* La3AgGeS7 (P63): PBEsol theoretical band gap Eg 1.8 eV [observed: band gap = 2.5 eV (hexagonal)]
* CoNiSi4 (I41/amd, tetragonal): r2SCAN electronic DOS in a window of about ±0.4 eV centered on the Fermi energy 0.166 states/eV per atom